DFT results

formula; symmetry; system; method; remark; result
Ag3In8Zn; -; (111) film, thickness: approx. 11 Å; DFT (PBEsol); -; work function 4.1 eV
LaPSe; Pnma, No. 62; neutral Se monovacancy, pure-element reservoirs, 24-atom supercell; DFT (PBEsol); -; E_f 2.9 eV
CSc2; P-3m1, No. 164; Na substitutional on Sc, 1 in every 18 substituted; DFT (r2SCAN); -; density of states within about 0.4 eV of the Fermi energy 0.672 states/eV per atom
Sn2Ge3; Cm; neutral Sn vacancy (site 4 of 4), 30-atom cell, Sn-rich; r2SCAN+D3(BJ); -; E_f 2.8 eV
S2Sn; -; O substitutional on S in a sheet, 1 in every 24 substituted; DFT (PBEsol); -; ionization potential (IP) 6.7 eV
Cr3GaN; R-3m, No. 166; -; DFT (PBEsol); -; density of states within about 0.4 eV of the Fermi energy 1.044 states/eV per atom
MgScZrIr; F-43m; (110) surface, 14.1 Å film; SCAN+rVV10; -; computed band-gap energy 0.0 eV
V6WMn; P4/mmm; -; DFT (PBEsol); -; computed band-gap energy 0.0 eV
2H-YCuO2; P63/mmc; (11-20) surface, 5.3 Å film; hybrid DFT (HSE06); -; conduction band minimum below the vacuum level 1.5 eV
PbSe2Sn3Te2; Fmm2, No. 42; -; DFT (LDA); doubtful: it includes the strain energy of another functional's geometry; E_mix (ref. Pb2SeTe and Sn2SeTe, both Pmm2) 6.771 meV/atom
CuPd9Pt2; P4/mmm, No. 123; -; hybrid DFT (HSE06); -; formation energy from the elements -0.1 eV per atom
Ge2NiY; Cmcm, No. 63; -; hybrid DFT (HSE06); -; density of states within about 0.2 eV of the Fermi energy 0.312 states/eV per atom